BaRh2Al9 (space group P6/mmm) was studied in r²SCAN, where its 5d-projected local density of states at the Fermi level per eV per barium atom equals 0.18, its 4d-projected local density of states at the Fermi level per eV per rhodium atom equals 0.088 and its 3p-projected local density of states at the Fermi level per eV per aluminum atom equals 0.10. Within r2SCAN+rVV10, CaIn4SnSe8 (space group R3m) is found to have a compression modulus of 53 GPa. Within r2SCAN+U, KCaUBr6 (space group P-31c) is found to have an occupation n_3p per K atom of 6.0, an occupied K 3p band centre relative to the VBM of -14.09 eV, an occupation n_6d per U atom of 1.7, an occupation n_5f per U atom of 3.2, an occupied U 5f band centre relative to the VBM of -0.08 eV and an occupation n_4p per Br atom of 5.5. Within r2SCAN+U shifted to the HSE06 gap, Cu2MnAsO6 (space group P1) is found to have a real part of the refractive index at 589 nm with the electric field 17° off the a axis of 2.32, an index of refraction at 589 nm for light polarized 46° from the c-axis of 2.49 and a RI at 589 nm (other vibration direction at 46° to the c-axis) of 3.13. Li3Sr2IrO6 (space group P-1) was studied in r2SCAN shifted to the HSE06 gap, where its long-wavelength limit of the optical refractive index n∞ equals 2.09, its ε∞ equals 4.35, its Δn(λ → ∞) equals 0.121, its 589 nm birefringence equals 1.687, its direct absorption edge (α = 1 μm⁻¹) equals 1.92 eV and its calculated offset of the absorption onset above the band gap equals 0.03 eV. Within r²SCAN, calcium chromite (space group Cmcm) is found to have an average chromium spin moment with its induced spin polarisation included of 2.94 Bohr magnetons. In2NpBr4Cl2 (space group C2/m) was studied in HSE06, where its calculated bandgap energy equals 2.4 eV. BiMgAtO6 (space group P312) was studied in r²SCAN, where its enthalpy of formation equals -1.1 eV/atom.